First-principles data

amorphous Si3N4 with 4.3×10¹⁴ cm⁻² NH2 and 4.3×10¹⁴ cm⁻² NH, reaction N-H* + Ru(EtCp)(dmpd) → N-Ru(EtCp)* + Hdmpd (Ru(EtCp)(dmpd) = (2,4-dimethylpentadienyl)(ethylcyclopentadienyl)ruthenium), 1.16 nm² cell, gas at 10 Pa
functional: transition-state theory on rev-vdW-DF2//r2SCAN+rVV10
remark: not checked against measurements; its edge-sharing tetrahedra may be unusually reactive; one patch of a glass that a learned potential made; the slab has a lower form
Arrhenius activation energy of desorption of the gaseous product (250 °C): 1.63 eV
log10 of the rate constant of desorption of the gaseous product in s⁻¹ (250 °C): 4.4

hydroxylated monoclinic ZrO2(-111) with 4.5 bridging OH nm⁻², reaction [C4H9S]* + MoCl5 → Cl* + [C4H9S]MoCl4 at a full inhibitor layer of butanethiol (bound by BuSH + OH* → C4H9S* + H2O; 3.0 per nm²), less one molecule per cell,, 1.33 nm² cell, gas at 10 Pa
functional: transition-state theory on optB88-vdW//r2SCAN+rVV10
remark: not checked against measurements; in the adsorbed product the ligand only bridges to the surface; with estimated vibrations
Arrhenius activation energy of desorption of the gaseous product (400 °C): 1.93 eV
log10 of the rate constant of desorption of the gaseous product in s⁻¹ (400 °C): 5.1

a-SiO2 with a surface OH coverage of 4.1 per nm², reaction Mo(cht)(CO)3 → Mo(cht)(CO)2* + CO (Mo(cht)(CO)3 = tricarbonyl(cycloheptatriene)molybdenum) at a full inhibitor layer of trimethoxy(propyl)silane (bound by Si(nPr)(OMe)3 + H* → SiC5H13O2* + CH4O; 2.8 per nm²), less one molecule per cell,, 1.45 nm² cell, gas at 10 Pa
functional: transition-state theory on r2SCAN+rVV10
remark: not checked against measurements; one patch of a glass that a learned potential made; the slab has a lower form; with estimated vibrations
Arrhenius activation energy of desorption of the gaseous product (250 °C): 0.20 eV
log10 of the prefactor of desorption of the gaseous product in s⁻¹ (250 °C): 13.6
log10 of the rate constant of desorption of the gaseous product in s⁻¹ (250 °C): 11.6

amorphous MoO3 slab with a surface OH density of 4.1 per nm², modeling the native oxide on molybdenum, reaction O-H* + MoO2Cl2 → O-MoO2Cl* + HCl at a full inhibitor layer of aniline (bound by aniline + OH* → C6H6N* + H2O; 2.7 per nm²), less one molecule per cell,, 1.46 nm² cell, gas at 10 Pa
functional: transition-state theory on optB88-vdW//r2SCAN+rVV10
remark: not checked against measurements; a structure isn't fully relaxed; one patch of a glass that a learned potential made; with estimated vibrations
Arrhenius activation energy of desorption of the gaseous product (400 °C): 0.40 eV
log10 of the rate constant of desorption of the gaseous product in s⁻¹ (400 °C): 13.0

a-Ta2O5 with a surface OH coverage of 4.7 per nm², reaction [C2H5O]* + MoO2Cl2 → Cl* + [C2H5O]MoO2Cl at a full inhibitor layer of ethanol (bound by EtOH + OH* → C2H5O* + H2O; 4.7 per nm²), less one molecule per cell,, 1.27 nm² cell, gas at 10 Pa
functional: transition-state theory on optB88-vdW//r2SCAN+rVV10
remark: not checked against measurements; in the adsorbed product the ligand only bridges to the surface; one patch of a glass that a learned potential made; the slab has a lower form; with estimated vibrations
Arrhenius activation energy of desorption of the gaseous product (400 °C): 1.00 eV
log10 of the rate constant of desorption of the gaseous product in s⁻¹ (400 °C): 12.6

bare Cu(111), reaction [C6H6N]* + Hf(OtBu)4 → OtBu* + [C6H6N]Hf(OtBu)3 (Hf(OtBu)4 = tetrakis(tert-butoxo)hafnium) at a full inhibitor layer of aniline (bound by aniline → C6H6N* + ½ H2; 5.4 per nm²), 1.48 nm² cell, gas at 10 Pa
functional: transition-state theory on r2SCAN+rVV10
remark: not checked against measurements; a surface atom is drawn up, over an unknown barrier; with estimated vibrations
Arrhenius activation energy of desorption of the gaseous product (250 °C): 1.26 eV
log10 of the prefactor of desorption of the gaseous product in s⁻¹ (250 °C): 19.6
log10 of the rate constant of desorption of the gaseous product in s⁻¹ (250 °C): 7.5

OH/4H-SiC(0001) (one OH on every first-layer Si), reaction O-H* + MoO2Cl2 → O-MoO2Cl* + HCl, 0.98 nm² cell, gas at 10 Pa
functional: transition-state theory on HSE06-D3(BJ)//r2SCAN+rVV10
remark: not checked against measurements; on the hexagonally stacked one of this polytype's two terraces
Arrhenius activation energy of desorption of the gaseous product (250 °C): 0.25 eV
log10 of the rate constant of desorption of the gaseous product in s⁻¹ (250 °C): 11.9

a-Al2O3 with a surface OH coverage of 7.2 per nm², reaction O-H* + InCp → O-In* + CpH (InCp = (cyclopentadienyl)indium), 1.11 nm² cell, gas at 10 Pa
functional: transition-state theory on ωB97M-V//r2SCAN+rVV10
remark: not checked against measurements; one patch of a glass that a learned potential made; the slab has a lower form
Arrhenius activation energy of desorption of the gaseous product (250 °C): 0.41 eV
log10 of the rate constant of desorption of the gaseous product in s⁻¹ (250 °C): 12.3

amorphous HfO2 with 6.7 OH per nm², reaction C4H4N* + H2O → pyrrole + OH* at a full inhibitor layer of pyrrole (bound by pyrrole + OH* → C4H4N* + H2O; 3.3 per nm²), 1.19 nm² cell, gas at 10 Pa
functional: transition-state theory on rev-vdW-DF2//r2SCAN+rVV10
remark: r2SCAN+rVV10 missed its lab check on layers' densities and losses; one patch of a glass that a learned potential made
Arrhenius activation energy of desorption of the gaseous product (250 °C): 0.65 eV
log10 of the rate constant of desorption of the gaseous product in s⁻¹ (250 °C): 10.3

a-TiO2 with a surface OH coverage of 4.1 per nm², reaction Ru(tmm)(CO)3 → Ru(tmm)(CO)2* + CO (Ru(tmm)(CO)3 = tricarbonyl(trimethylenemethane)ruthenium) at a full inhibitor layer of 3-hexyne (bound by hexyne + H* → C6H11*; 2.7 per nm²), 1.46 nm² cell, gas at 10 Pa
functional: transition-state theory on rev-vdW-DF2//r2SCAN+rVV10
remark: not checked against measurements; one patch of a glass that a learned potential made; with estimated vibrations
Arrhenius activation energy of desorption of the gaseous product (250 °C): 0.20 eV
log10 of the rate constant of desorption of the gaseous product in s⁻¹ (250 °C): 12.4

non-crystalline RuO2 skin on Ru(0001) carrying 3.8 OH groups per nm² (native oxide of ruthenium, modelled), reaction [C4H9S]* + Ru(tmm)(CO)3 → [C4H9S]Ru(tmm)(CO)2* + CO (Ru(tmm)(CO)3 = tricarbonyl(trimethylenemethane)ruthenium) at a full inhibitor layer of butanethiol (bound by BuSH + OH* → C4H9S* + H2O; 3.8 per nm²), less one molecule per cell,, 1.57 nm² cell, gas at 10 Pa
functional: transition-state theory on optB88-vdW//r2SCAN+rVV10
remark: not checked against measurements; its electronic state is in doubt; one patch of a glass that a learned potential made; the reference layer relaxed to a lower form; with estimated vibrations
Arrhenius activation energy of desorption of the gaseous product (250 °C): 0.32 eV
log10 of the rate constant of desorption of the gaseous product in s⁻¹ (250 °C): 11.6

amorphous Si2N2O with 1.7 NH2, 3.4 OH and 3.4 NH per nm², reaction N-H* + GeCl4 → N-GeCl3* + HCl, 1.18 nm² cell, gas at 10 Pa
functional: transition-state theory on ωB97M-V//r2SCAN+rVV10
remark: not checked against measurements; its edge-sharing tetrahedra may be unusually reactive; one patch of a glass that a learned potential made; the slab has a lower form
Arrhenius activation energy of desorption of the gaseous product (250 °C): 0.30 eV
log10 of the rate constant of desorption of the gaseous product in s⁻¹ (250 °C): 12.3

bare Ru(0001), reaction [C4H10O3P]H* + Hf(NMe2)4 → [C4H10O3P]Hf(NMe2)3* + HNMe2 (Hf(NMe2)4 = tetrakis(dimethylamido)hafnium) at a full inhibitor layer of butylphosphonic acid (bound by BuPO3H2 → PC4H10O3* + ½ H2; 5.7 per nm²), less one molecule per cell,, 1.57 nm² cell, gas at 10 Pa
functional: transition-state theory on r2SCAN+rVV10
remark: not checked against measurements; a chelated product may be lower; a product has no bond to the surface, and might desorb; the reference layer relaxed to a lower form; the separated products may be too high; with estimated vibrations
Arrhenius activation energy of desorption of the gaseous product (250 °C): 1.02 eV
log10 of the prefactor of desorption of the gaseous product in s⁻¹ (250 °C): 18.1
log10 of the rate constant of desorption of the gaseous product in s⁻¹ (250 °C): 8.3

Si0.5Ge0.5(100), with OH on each dimer's Si and H on its Ge, on alternate sides of the row, reaction OH* + BuSH → SBu* + H2O (BuSH = butanethiol), 1.22 nm² cell, gas at 10 Pa
functional: transition-state theory on rev-vdW-DF2//r2SCAN+rVV10
remark: not checked against measurements; one random arrangement of the alloy; with estimated vibrations
Arrhenius activation energy of desorption of the gaseous product (250 °C): 0.37 eV
log10 of the rate constant of desorption of the gaseous product in s⁻¹ (250 °C): 13.0

clean tungsten (110) surface, reaction [C2H5O]* + MoOCl4 → Cl* + [C2H5O]MoOCl3 at a full inhibitor layer of ethanol (bound by EtOH → C2H5O* + ½ H2; 6.7 per nm²), 1.48 nm² cell, gas at 10 Pa
functional: transition-state theory on optB88-vdW//r2SCAN+rVV10
remark: not checked against measurements; each molecule is taken to wait as the bound ion; other bonds change too; with estimated vibrations
Arrhenius activation energy of desorption of the gaseous product (400 °C): 1.38 eV
log10 of the rate constant of desorption of the gaseous product in s⁻¹ (400 °C): 9.0

Cu2O(100) surface bearing 5.6 bridging OH groups per nm², representing the native oxide of copper, reaction Ru(cymene)(chd) → Ru(cymene)* + chd (with one of the surface's OH pulled off it and onto the Ru in the product's settled form; Ru(cymene)(chd) = (1,3-cyclohexadiene)(p-cymene)ruthenium), 1.43 nm² cell, gas at 10 Pa
functional: transition-state theory on optB88-vdW//r2SCAN+rVV10
remark: not checked against measurements; with estimated vibrations
Arrhenius activation energy of desorption of the gaseous product (250 °C): 0.82 eV
log10 of the rate constant of desorption of the gaseous product in s⁻¹ (250 °C): 8.1